Computed values

Crystal	Symmetry	System	Theory	Remark	Mean electron effective mass [electron masses]
calcium tin lead chloride CaSnPbCl₆	No. 149	-	WC	-	0.79
strontium hafnium tin oxide Sr₂HfSnO₆	No. 123	P = 2 GPa	DFT-PBEsol	-	0.32
LiSbS2	P3m1	-	DFT (r2SCAN)	-	0.88
alpha-TeO2	P41212	-3.6% uniaxial strain along [110], other dimensions held	DFT-PBEsol	-	0.68
bismuth iron oxide BiFeO₃	No. 160	-	DFT-PBE	-	2.05
Sr2HfPbO6	P4/mmm	-	DFT (r2SCAN)	-	0.24
ordered Ge₀.₅Si₀.₅S₂	No. 82	-	LAK	-	1.06
Bi2PbSnO6	Pmm2	-	DFT-PBEsol	-	0.57
Sr₂OF₂	No. 65	-	DFT-PBEsol	-	0.54
BaSrZrSnO6	Pmmm	-	rVV10+U	doubtful	0.40
ordered GaP₀.₅As₀.₂₅Sb₀.₂₅	No. 82	+1.6% equibiaxial strain in (110)	DFT-PBEsol	-	0.05
ordered Mg₀.₅Zn₀.₅O	No. 156	-1.5% equibiaxial strain in (0001)	DFT-PBE	-	0.27
ordered PbS₀.₁₂₅Se₀.₆₂₅Te₀.₂₅	No. 6	-	rev-vdW-DF2	doubtful: the gap is so narrow that the bands may be inverted	0.17
Ge2Sc2Te5	P-3m1	-	rVV10	-	0.52
lanthanum lutetium oxide LaLuO₃	No. 156	-	DFT (r2SCAN)	-	1.16
LiRbSO	No. 156	-	DFT-PBE	-	0.97
Ga₃PAs₂	No. 44	-	DFT-PBE	-	0.04
ordered ZnS₀.₂Se₀.₄Te₀.₄	No. 44	under uniaxial strain of -1.6% in the [100] direction	DFT-PBEsol	-	0.10
beryllium cadmium zinc sulfide BeCdZnS₃	No. 156	-	DFT-PBE	-	0.20
strontium aluminum titanium oxide SrAl₂TiO₆	No. 155	-	DFT-PBEsol	doubtful	1.50
ordered Cd₀.₁₂₅Hg₀.₂₅Zn₀.₆₂₅S	No. 6	-	DFT (LDA)	-	0.12
ordered Sn₀.₁₂₅Ge₀.₈₇₅S₀.₂₅Se₀.₇₅	No. 6	-0.8% equibiaxial strain in (001)	DFT-PBEsol	-	0.23
barium mercury oxide BaHgO₂	No. 166	under uniaxial strain of +2.4% in the [11̄00] direction	DFT-PBE	-	0.58
AlInGa2O6	R3	-	DFT-PBEsol	-	0.24
HgCd2Zn2S5	R3m	+2% biaxial strain in the (0001) plane	DFT-PBEsol	-	0.09
zinc tin oxide ZnSnO₂	No. 99	-	DFT (LDA)	-	0.47
In3GaTe2Se2	P3m1	-2% uniaxial strain along [1-100]	r²SCAN+D3(BJ)	-	0.12
KCsFCl	No. 123	-	DFT-PBEsol	-	0.49
Ge₂Ga₂O₅	No. 164	-	rev-vdW-DF2	-	0.97
Na₃SbSeS₃	No. 160	-1.5% equibiaxial strain in (0001)	DFT-PBE	doubtful	0.81
WSSe	No. 164	-	PBE+D3(BJ)	doubtful: the gap is so narrow that the bands may be inverted	0.67
Zn8S3Se3Te2	P3m1	-	DFT (LDA)	doubtful: the gap is so narrow that the bands may be inverted	0.11